| Compound | Symmetry | Case | Functional | Remark | Result |
|---|---|---|---|---|---|
| H-passivated Al₀.₂₅Ga₀.₇₅N(0001) (2×2) surface with N adatoms | - | reaction Mg(C5H5)2(g) + H* → MgC5H5* + C5H6(g) (exchange with a surface group; the molecule's C atom bonds to the surface group's H atom, and the rest of the molecule stays on the surface) at a surface N adatom, surface supercell of 1.04 nm² | transition-state theory on ωB97M-V//r²SCAN+rVV10 | not checked against measurements; a higher saddle may lie on the way; one random arrangement of the alloy; the products lie above the transition state; the saddle covers only a later part of the step | log10 of the rate coefficient in s⁻¹ for crossing the barrier from the path's starting point at 700 °C 5.1; log10 of the rate coefficient in s⁻¹ for crossing the barrier from the path's starting point at 900 °C 6.5; log10 of the rate coefficient in s⁻¹ for crossing the barrier from the path's starting point at 1100 °C 7.4 |
| amorphous SiO2 with 4.1 OH per nm² | - | reaction [C2H3O2]* + MoCl5 → Cl* + [C2H3O2]MoCl4 at a full inhibitor layer of acetic acid (bound by AcOH + OH* → C2H3O2* + H2O; 3.4 per nm²), 1.45 nm² cell | HSE06-D3(BJ)//r²SCAN+rVV10 | not checked against measurements; from a constrained structure, not a true saddle; one patch of a glass that a learned potential made; the slab has a lower form | ΔE_TS (vs. separated reactants) 0.57 eV; activation barrier relative to the adsorbed state 1.73 eV |
| the reaction I2* → 2 I* on Al/Ni-terminated NiAl(110) | - | - | harmonic transition-state theory on optB88-vdW//rev-vdW-DF2 | the same calculation in rev-vdW-DF2 missed its lab check on barriers; no saddle, as the path falls straight to the products; a reactant or product has no intact minimum | log10 k_b (s⁻¹ per site, unit coverages) at 300 °C 5.9 |
| low-density amorphous InGaZnO₄ (5.53 g/cm³) | - | O atom (neighbours Ga at 1.83 Å (which has 4 O), In at 2.13 Å (5 O), In at 2.13 Å (5 O)), melt-quench model no. 4, without defects, 1 eV smearing, energy calibration from the experimental ZnO peak position | LAK with a full core hole on r²SCAN geometries | such values missed their lab check; a learned potential made the glass | O K-edge onset energy (σ = 0.25 Mb) 531.64 eV; centroid energy of the O K-edge absorption spectrum between 528 and 548 eV 538.48 eV; energy position of peak 1 of 3 in the O K-edge X-ray absorption near-edge structure 533.0 eV; energy position of oxygen K-edge XANES peak 2 of 3 538.0 eV; photon energy at the 3rd of 3 O K-edge absorption maxima 545.1 eV |
| otherwise H-covered Ge(001)-2×1 | - | reaction Si3H8(g) → Si2H5* + SiH3* (dissociative adsorption) at the two atoms of one dimer (bare Ge and bare Ge), 2.56 nm² cell | RPBE//r²SCAN+rVV10 | not checked against measurements | adsorption energy of the reactant before it reacts (negative values mean binding) 0.17 eV; product energy referenced to the separated reactants, at the energetically preferred site found -1.04 eV |
| O-covered Mo(110) (0.50 ML, threefold sites, 2×1) | - | C atom (in C3H7Cl2Si; bonded to 2 H and 2 C) of reacted Si(nPr)Cl3 (split into C3H7Cl2Si (on O) and Cl (on Mo)), 0.89 nm⁻² coverage | RPBE ΔSCF on r²SCAN+rVV10 geometries | its lab check passed, but had no case like this; other products may be lower | Fermi-referenced C 1s XPS binding energy calibrated to a single measured peak 284.68 eV |
| 2H-WSe₂ | - | substitutional As on the W site, dopant-favourable growth limit, (Δμ_As, Δμ_W) = (-0.34, -1.83) eV with respect to the elements | r²SCAN+rVV10 with HSE06 band edges | not checked against measurements | formation energy at the VBM for charge state +1 2.92 eV; formation energy at the VBM for charge state 0 2.91 eV; formation energy at the VBM for charge state -1 3.48 eV; formation energy (E_F = E_g/2) 2.72 eV |
| N on the O sublattice at the 180° domain boundary on (100) in polar orthorhombic HfO₂ (Pca2_1, No. 29) | - | defect of charge -1 at the 4-coordinated O site (0.25, 0.25, 0.25) in paraelectric parent coordinates, one per 51 Å² of wall, tetragonal pattern unreversed, polar layers unshifted, oxygen staying within its cation tetrahedron as the wall advances | LDA on r²SCAN+rVV10 geometries | not checked against measurements; the fixed cell favours places midway through a step; depends on the cell's width; uncorrected for its images' field, which can attract the wall | barrier to the wall stepping through the defect in the more favourable direction 0.364 eV; ΔE‡ of the domain-wall step through the defect, harder direction 0.382 eV; overall DW propagation barrier across the defect site (easier direction) 0.415 eV; overall barrier to wall passage through the defect, higher-barrier direction 0.454 eV |
| diamond cubic Si | Fd3̄m | Zr on a lattice site, neutral, Zr relaxed off-center | HSE06 (partly with r²SCAN force constants) + T-matrix and Boltzmann transport | the same calculation in r2SCAN missed its lab check; from a small supercell, whose images affect the defect strongly | phononic thermal conductivity at 300 K with 1 × 10¹⁷ defects per cubic centimeter 173 W/m·K; lattice thermal conductivity (LTC) with 1 × 10^18 defects/cm^3 at T = 300 K 165 W/m·K; phonon thermal conductivity at 300 K and a defect density of 1 × 10¹⁹ cm⁻³ 128 W/m·K; phononic thermal conductivity at 300 K with 1 × 10²⁰ defects per cubic centimeter 64.2 W/m·K |
| HfCl₄ on the hydroxylated (001) facet of monoclinic-phase ZrO₂ bearing 7.5 bridging OH nm⁻² | - | undissociated, 0.93 molecules/nm² | rev-vdW-DF2//r²SCAN+rVV10 | not checked against measurements | E_ads (negative for stable adsorption) -2.29 eV |
| gas-phase dissociative ionization e⁻ + InMe2(nPr) → InMe(nPr)⁺ + CH3 + 2 e⁻ | - | - | B2GP-PLYP-D3(BJ)//ωB97X-D3(BJ) | not checked against measurements | thermodynamic energy threshold E_thr at 0 K 8.24 eV |
| gaseous Ge(OEt)3 | - | name: triethoxogermanium | ωB97X-D3(BJ) | - | Hirshfeld charge on Ge 0.47 e; Hirshfeld charge on each ethoxo ligand -0.16 e; Hirshfeld spin density on Ge 0.60; Hirshfeld spin population on each ethoxo ligand 0.13 |